At the r²SCAN+D3(BJ) level, BiSb$_{3}$S$_{2}$Se$_{2}$Te$_{2}$ [Pm] shows an alloy formation enthalpy from the Pm parent compounds Sb$_{2}$SSeTe and Bi$_{2}$SSeTe of 3.225 meV/atom.